Computed values

Calculations on the recoil ejection of SiH2 from the surface of (100) face of silicon, 2×1 reconstructed and covered with one hydrogen per dimer atom, after gaining 0.8 HCl units per square nanometer (whole SiH₂ group kicked along the outward surface normal, 2 Si–Si bonds to the surface, group's Si atom 1.78 Å below the topmost atom, 1.18 nm² cell, 0 K) with HSE06 on r2SCAN geometries (remark: the same calculation in r2SCAN missed its lab check on differences between elements' cohesive energies) yield a neutral SiH₂ removal energy at frozen geometry of 5.06 eV.